First-principles data

NiCu2 intermetallic, slab model of the (010) surface, ~7 Å thick, outermost Cu replaced by Al by PBE → work function Φ 4.47 eV